First-principles data

| crystal | space group | theory | permittivity at 633 nm (ε1) | permittivity at 633 nm (ε2) |
|---|---|---|---|---|
| ZrTiB4 | #191 | r2SCAN | 1.0 | 24 |